First-principles data

Calculations on Mn6ZnGe (P-6m2) with BEEF-vdW yield a magnetic moment of 0.85 μB per atom.

With r²SCAN, we obtain for tetragonal Rh$_{5}$Ni$_{2}$ (No. 139) a magnetic moment of 0.36 μB per atom.

Calculations on tetragonal HfPdMn (No. 107) with PBEsol+SOC yield a magnetic moment of 0.00 μB per atom.

With LDA, we obtain for L12 PuAl$_{3}$ (+4.5% equibiaxial strain in (001), other strain components zero) a magnetic moment of 0.00 μB per atom.

With PBEsol, we obtain for monoclinic Co$_{2}$Ru$_{4}$Ni$_{6}$Cu$_{3}$ (No. 12) a magnetic moment of 0.23 μB per atom.

With PBEsol, we obtain for trigonal Ba$_{3}$MnSb$_{2}$O$_{6}$ (No. 164) (under 6 GPa) a magnetic moment of 0.35 μB per atom.

With PBEsol, we obtain for monoclinic Ru$_{3}$CoCu$_{6}$Al$_{2}$ (No. 8) (+4.5% strain along [010], no Poisson relaxation) a magnetic moment of 0.18 μB per atom.

Calculations on K6Fe2O5 (Cm) with PBEsol+U yield a magnetic moment of 0.00 μB per atom.